Computed values

## clean Co(0001) surface, reaction Mo(cht)(CO)3 → Mo(cht)(CO)2* + CO* (Mo(cht)(CO)3 = tricarbonyl(cycloheptatriene)molybdenum), A = 0.84 nm² per cell
r2SCAN+rVV10 results
net Bader charge of the reacting Co atom at the TS: 0.12 e
net Bader charge of the reacting Mo atom at the TS: 1.26 e
net Bader charge of the reacting C atom at the TS: 0.50 e

## native oxide of Co metal (wurtzite CoO(0001) model, 5.7 bridging OH groups per nm²), reaction Ru(cymene)(chd) → C16H21Ru* + H* (by C-H scission, and then H2O leaves to the gas, taking the surface's OH with it; Ru(cymene)(chd) = (1,3-cyclohexadiene)(p-cymene)ruthenium), A = 1.40 nm² per cell
r2SCAN+rVV10 results
net Bader charge of the reacting Co atom at the TS: 1.23 e
net Bader charge of the reacting O atom at the TS: -1.22 e
net Bader charge of the reacting C atom at the TS: -0.45 e
net Bader charge of the reacting H atom at the TS: 0.44 e